{"formula": "(010) orthorhombic CaNi2P4 surface", "sg": "Fddd", "case": "6.9 Å slab", "xc": "HSE06", "remark": "doubtful: it includes the strain energy of another functional's geometry", "surface formation energy [J m⁻²]": 0.97}
{"formula": "monoclinic GaAlSe3", "sg": "C2/m", "case": "2D form, 2L", "xc": "r2SCAN+D3(BJ)", "remark": "doubtful", "electron effective mass [m0]": 1.02}